When Hf2IrAgSn2 (R3m) (-0.8% uniaxial strain along [1-100]) is calculated with SCAN (remark: doubtful), the mean electron effective mass is 0.45 m_e.
When a 2D sheet of InSe is calculated with PBEsol, the ionization energy is 5.43 eV.
When PbHg5SeTe5 (P3m1) is calculated with MACE-MPA-0 (machine-learned potential), the formation energy is -0.19 eV/atom.
When I-AuBr (+3% biaxial strain in the (001) plane) is calculated with optB88-vdW, the hole mass (harmonic mean over directions) is 0.529 m_e, the energy relative to the unstrained cell is 3.483 meV/atom and the mean in-plane stress, positive in tension is 0.617 GPa.
We ran PBE+D3(BJ) on 1T-HfSe2 (at 4 GPa) and found that its volume is 22.2 Å³/atom.
We ran PBE on a 2D sheet of Ti2N2FBr (+1.5% biaxial strain in its plane) and found that its calculated smallest direct gap is 0.557 eV.
When AgAlSeTe (Cc) (-3.6% biaxial strain in the (001) plane) is calculated with PBE, the lattice constant a is 8.478 Å, the lattice constant b is 8.483 Å, the lattice constant c is 7.344 Å, the density is 5.155 g/cm³, the mean distance to the nearest neighbour is 2.534 Å and the shortest distance from Ag to its first shell of neighbours is 2.648 Å.
We ran PBE on Tl3AsSe3 (R3m) (remark: doubtful) and found that its hole mass (harmonic mean over directions) is 0.485 m_e.
When In4GaAlP6 (Cm) is calculated with PBEsol, the formation energy is -0.29 eV/atom.
We ran PBE on ScCdInO4 (R3m) (at 3 GPa) and found that its lattice constant a is 3.471 Å, its lattice constant c is 28.04 Å, its density is 5.723 g/cm³, its mean distance to the nearest neighbour is 2.120 Å, its shortest distance from Sc to its first shell of neighbours is 2.005 Å and its longest distance from Sc to its first shell of neighbours is 2.136 Å.
We ran LAK on ordered Sn0.5Ge0.5S (P4/mmm) (remark: doubtful: it includes the strain energy of another functional's geometry) and found that its formation energy is -0.12 eV/atom.
We ran PBE on HfSnO4 (P21/m) and found that its density is 8.345 g/cm³, its mean distance to the nearest neighbour is 2.052 Å, its lattice constant a is 6.059 Å, its lattice constant b is 3.481 Å, its lattice constant c is 7.307 Å and its β of the conventional cell is 111.1 °.